First-principles data

With DFT-PBE, we obtain for the scandium indium nitride ScInN2 [R-3m] (remark: doubtful: it includes the strain energy of another functional's geometry) a ΔE_f of -0.77 eV per atom.
Calculations on Pb3C2Ge [P3m1] with DFT-r2SCAN yield a density ρ of 8.639 g/cm3, a mean nearest-neighbour distance of 2.419 angstrom, a length of lattice vector a of 3.769 angstrom, a unit cell dimension c of 22.44 angstrom and a Pb-site bond distance averaged over the first neighbor shell of 2.458 angstrom.